{"compound": "tetragonal yttrium disilicide", "system": "Bi_Si center, sublattice concentration 1/20", "method": "OFR2", "remark": "doubtful: it includes the strain energy of another functional's geometry", "ΔE_sub [eV]": 1.62}
{"compound": "ordered In0.5Al0.5S", "space_group": "C2/m", "system": "Cl_S center (2-fold site), sublattice concentration 1/16", "method": "DFT-LDA", "remark": "doubtful: it includes the strain energy of another functional's geometry", "ΔE_sub [eV]": -0.39}
{"compound": "LaPd4Ga", "space_group": "Cmmm", "system": "Zn substituting for Ga, 1 in 6", "method": "HSE", "ΔE_sub [eV]": 0.55}
{"compound": "AgBO2", "space_group": "C2/m", "system": "Zn substituting for B, 1 in 8", "method": "BEEF-vdW", "ΔE_sub [eV]": 4.73}